When CsRbO2 [Imm2, no. 44] is calculated with DFT (PBEsol) (remark: without LO-TO splitting), the highest zone-center phonon is 838 cm⁻¹.
We ran DFT (PBEsol) on Ga5AsSb4 [I-4, no. 82] (remark: without LO-TO splitting) and found that its highest zone-center phonon is 242 cm⁻¹.
When Al2NP [R3m, no. 160] is calculated with PET-OMAD-S (machine-learned potential) (remark: without LO-TO splitting), the highest zone-center phonon is 646 cm⁻¹.
We ran PET-OMAD-S (machine-learned potential) on ScInN2 [R-3m, no. 166] (remark: without LO-TO splitting) and found that its highest zone-center phonon is 569 cm⁻¹.
When YbBiSb [Amm2, no. 38] is calculated with PET-OMat-S (machine-learned potential) (remark: without LO-TO splitting), the highest zone-center phonon is 118 cm⁻¹.
We ran DFT (PBEsol) on In2Ga2As3Sb [Cm] (remark: without LO-TO splitting) and found that its highest zone-center phonon is 256 cm⁻¹.
When HfGeO4 [Cmmm, no. 65] is calculated with r2SCAN meta-GGA (remark: without LO-TO splitting), the highest zone-center phonon is 820 cm⁻¹.
We ran DFT (PBEsol) on MnFePdNi [P4mm, no. 99] (remark: without LO-TO splitting) and found that its highest zone-center phonon is 266 cm⁻¹.
When HfZr2N3 [Immm, no. 71] is calculated with PET-OMat-S (machine-learned potential) (remark: without LO-TO splitting), the highest zone-center phonon is 486 cm⁻¹.
We ran SevenNet-l3i5+D3(BJ) (machine-learned potential) on In2TeSe [P63mc, no. 186] (remark: without LO-TO splitting) and found that its highest zone-center phonon is 200 cm⁻¹.
We ran MACE-MPA-0 (machine-learned potential) on PdNiGe [Pmn21, no. 31] (remark: without LO-TO splitting) and found that its highest zone-center phonon is 241 cm⁻¹.
We ran DFT (PBEsol) on SnGeSeTe [R3m] (remark: without LO-TO splitting) and found that its highest zone-center phonon is 165 cm⁻¹.
We ran SevenNet-0 (machine-learned potential) on Pd3PtTe4 [P-3m1, no. 164] (remark: without LO-TO splitting) and found that its highest zone-center phonon is 110 cm⁻¹.
When Sb2SSeTe [P21/m, no. 11] is calculated with DFT (PBEsol) (remark: without LO-TO splitting), the highest zone-center phonon is 249 cm⁻¹.
We ran MACE-MPA-0 (machine-learned potential) on RuMnO4 [Cmmm, no. 65] (remark: without LO-TO splitting) and found that its highest zone-center phonon is 538 cm⁻¹.
When V3Si4As2 [C222, no. 21] is calculated with PET-MAD-S 1.6 (machine-learned potential) (remark: without LO-TO splitting), the highest zone-center phonon is 440 cm⁻¹.
We ran DFT (PBEsol) on GaAl4As5 [Imm2, no. 44] (remark: without LO-TO splitting) and found that its highest zone-center phonon is 362 cm⁻¹.
When Mg2Cl3Br [P-6m2, no. 187] is calculated with DFT (PBEsol) (remark: without LO-TO splitting), the highest zone-center phonon is 344 cm⁻¹.
When TiMoSi2 [Pmn21, no. 31] is calculated with SevenNet-l3i5 (machine-learned potential) (remark: without LO-TO splitting), the highest zone-center phonon is 421 cm⁻¹.
When WMo2Si6 [C222] is calculated with DFT (PBEsol) (remark: without LO-TO splitting), the highest zone-center phonon is 422 cm⁻¹.
We ran Stillinger-Weber (force field) on CdHgSTe [P3m1, no. 156] (remark: without LO-TO splitting) and found that its highest zone-center phonon is 328 cm⁻¹.
When BeFeCoSi [F-43m, no. 216] is calculated with DFT (PBEsol) (remark: without LO-TO splitting), the highest zone-center phonon is 469 cm⁻¹.
We ran DFT (PBEsol) on Li4CaMgSi2 [R3m, no. 160] (remark: without LO-TO splitting) and found that its highest zone-center phonon is 402 cm⁻¹.
We ran DFT (PBE) on Pb6SSe5 [C2/m, no. 12] (remark: without LO-TO splitting) and found that its highest zone-center phonon is 159 cm⁻¹.